Computed values

DFT-PBE gives a neutral vacant K site in NbKO3 in Amm2 (30 atoms per supercell) (remark: doubtful) a net spin magnetic moment per cell of 0.308 μ_B and a maximum spin magnetic moment on a single atom of 0.029 μ_B.
DFT-PBE predicts that GeSiO4 in C222_1 has a cell volume per atom of 15.2 A^3/atom.
DFT-PBEsol predicts that the (010) surface of InSc2N3 in Immm (4.5 Å film) has a theoretical smallest direct gap of 1.587 eV.
DFT (r2SCAN) predicts that BaNCSCl(010) in P2_1/m (film thickness 9.1 Å) (remark: doubtful: it includes the strain energy of another functional's geometry) has a specific surface energy of 0.31 J/m^2.
DFT-PBEsol predicts that CdMgSeS in Cm has a ρ_calc of 4.062 g/cm3, an average nearest-neighbor distance ⟨dNN⟩ of 2.509 Å, a unit-cell edge length a of 15.27 Å, a cell length b of 4.170 Å, a c of 7.215 Å and a conventional-cell β of 118.2 deg.
DFT-PBEsol predicts that In3PAsSb in Cm has a cell volume per atom of 29.2 A^3/atom.
DFT (r2SCAN) gives a neutral Sb interstitial in K2Sb2ZrS6 in P-3 (33-atom cell, from the pure elements) (remark: doubtful: it includes the strain energy of another functional's geometry) a formation energy E_f of 2.88 eV.
hybrid DFT (HSE06) gives Cl-site F (site 1 of 2) in Rb4HCl3 in P4/mmm (site fraction 1/12) a theoretical widest band gap in the vicinity of the Fermi level of 4.328 eV and a theoretical E_LUMO − E_HOMO of 4.328 eV.
SevenNet-l3i5 (machine-learned potential) predicts that MoWN2 in P3m1 (remark: without LO-TO splitting) has a highest-frequency Γ mode without LO–TO splitting of 695 cm-1.
DFT-PBEsol gives Se-site S (next to 3 Pt) in PtPdTe2Se2 in P3m1 (dopant: S, 12.5%) a unit-cell edge length a of 3.899 Å, a c of 9.770 Å, an avg. dopant–NN distance (3 neighbors) of 2.475 Å and a relative change in mean atomic volume of -0.837 %.
HSE06@PBE gives Ca substituting for Sr in Sr2HfO4 in Pbam (1 in 8) a theoretical widest band gap in the vicinity of the Fermi level of 5.150 eV and a theoretical E_LUMO − E_HOMO of 5.150 eV.
DFT-PBEsol gives trigonal Te(0001) in P3_221 (film thickness 13.9 Å) (remark: doubtful: it includes the strain energy of another functional's geometry) a specific surface energy of 0.50 J/m^2.
Measurements on MnBr2 (CdI2 type, P-3m1) find an ordered moment of 5 μB (for Mn). rVV10 predicts that MnBr2 in C2/m (remark: doubtful: it relaxed to a cell whose proportions differ from the given one's by over 8%) has a maximum spin magnetic moment on a single atom of 4.381 μ_B.
DFT-PBE predicts that MoW2Si6 in Immm has a cell volume per atom of 13.6 A^3/atom.
r²SCAN+D3(BJ) predicts that a sheet of O1-CoO2 in P-3m1 (2 layers) has a DOS near EF (about ±0.2 eV) of 0.653 states/eV per atom, an electron spin polarization in an energy window around EF of -98.67 % and a maximum spin magnetic moment on a single atom of 0.719 μ_B.
DFT-PBE gives a neutral vacant Te site (site 1 of 3) in Cd2SeTe in P1 (24-atom supercell, elemental reference states) (remark: doubtful: it includes the strain energy of another functional's geometry) a formation energy E_f of 2.13 eV.